Simulation summary

According to transition-state theory on r2SCAN+rVV10, tricarbonyl(trimethylenemethane)ruthenium adsorbed on a full inhibitor layer of (3-aminopropyl)triethoxysilane (bound by APTES + H* → SiC7H18NO2* + C2H6O; 1.4 per nm²) on a-SiO₂ with an OH site density of 4.1 sites/nm² (at a gas pressure of 10 Pa, in a 1.45 nm² simulation cell) (remark: not checked against measurements; one patch of a glass that a learned potential made; the slab has a lower form; with estimated vibrations) has a common logarithm of the fraction of sites occupied by the intact molecule at equilibrium at 250 °C, disregarding reactions of -8.3.